Computed values

Task: estimate the GGA-PBE result for the hafnium zirconium titanium nitride HfZr2TiN4 (P4/mmm, tetragonal).
Answer: electronic DOS in a window of about ±0.4 eV centered on the Fermi energy 0.401 states/eV per atom, G_VRH 159.2 GPa, Hill-averaged Young's modulus 396.2 GPa, elastic tensor component C11 562.4 GPa, elastic tensor component C12 106.1 GPa and elastic tensor component C13 105.7 GPa

Q: What does PET-MAD-S 1.6 (machine-learned potential) give for Bi3SbSeTe5 (Cm)?
A: The softest optical mode frequency at q = 0 (negative if unstable) is 35.92 cm⁻¹.

Task: estimate the GGA-PBE result for silver arsenate (P-43n, cubic) (remark: doubtful).
Answer: ΔEf -0.57 eV atom⁻¹
As measured, it has a formation enthalpy of -634.6 kJ/mol.

Task: estimate the GGA-PBEsol result for a chromium atom occupying an iron lattice site in Fe-Co-Ni compound Fe2CoNi5 (Pmmm, orthorhombic) (1 of 8 replaced).
Answer: energy of substitution 0.63 eV

Task: estimate the PET-MAD-S 1.6+D3(BJ) (machine-learned potential) result for ZrSn3Se2S6 (C2/m).
Answer: bulk modulus K 36 GPa

Task: estimate the LDA result for InGa3TeSeS2 (P3m1, trigonal) (remark: doubtful: it includes the strain energy of another functional's geometry).
Answer: excess enthalpy over a mechanical mixture of P3m1 In4TeSeS2 and P3m1 Ga4TeSeS2 4.177 meV/atom

Task: estimate the SevenNet-0 (machine-learned potential) result for the barium zirconium tin oxide Ba2ZrSnO6 (P4/mmm, tetragonal).
Answer: bulk modulus K 146 GPa

Task: estimate the GGA-PBEsol result for a germanium atom occupying a gallium lattice site in a sheet of indium gallium telluride InGaTe2 (1 of 9 replaced).
Answer: lattice constant a 4.180 Å, separation of the outermost nuclei along the surface normal 5.302 Å, average bond length at the dopant site (4 nearest neighbors) 2.740 Å and change in the in-plane area per atom 0.692 %

Task: estimate the EAM (force field) result for the Au-Cu compound AuCu2 (P-3m1, trigonal).
Answer: mean atomic volume 13.2 Å³ per atom

Task: estimate the r²SCAN result for Nb2CN(10-10) surface (R-3m, rhombohedral) (5.4-Å-thick slab).
Answer: electronic DOS in a window of about ±0.2 eV centered on the Fermi energy 0.408 states/eV per atom

Q: What does PET-OMat-S (machine-learned potential) give for a neutral copper vacancy (site 2 of 3) in Pt-Cu-Al compound PtCu3Al6 (P3m1, trigonal) (30-atom cell, μi = μi(pure element))?
A: The defect formation enthalpy ΔHf is 0.60 eV.

Q: What does rev-vdW-DF2 give for WMoSeTe3 (P3m1)?
A: The lattice constant a is 3.478 Å and the lattice parameter c is 13.81 Å.